Computed values

## Pd5Ni2Ca9Li2N4 [Pmm2, no. 25], double counting: fixed, bands: pbesol, kelvin: 600
PBEsol+DMFT at 600 K with a fixed double counting results
magnetic ions' share of the states at the poorer edge of the gap by DMFT, taken as 0 if there is no gap or a wide band sets it: 0.00 %

## CoNiS4 [P21/c, no. 14], double counting: fixed, bands: pbesol, kelvin: 600
PBEsol+DMFT at 600 K with a fixed double counting results
magnetic ions' share of the states at the poorer edge of the gap by DMFT, taken as 0 if there is no gap or a wide band sets it: 0.00 %

## Fe2PdSb6 [Pnnm], u: 6.1, double counting: fixed, kelvin: 600
PBEsol+DMFT at 600 K with U = 6.1 eV and a fixed double counting results
magnetic ions' share of the states at the poorer edge of the gap by DMFT, taken as 0 if there is no gap or a wide band sets it: 0.00 %

## CoCrErSi2 [P4/mmm, no. 123]
PBEsol+DMFT at 600 K with a fixed double counting results
remark: 4f levels left out
magnetic ions' share of the states at the poorer edge of the gap by DMFT, taken as 0 if there is no gap or a wide band sets it: 0.00 %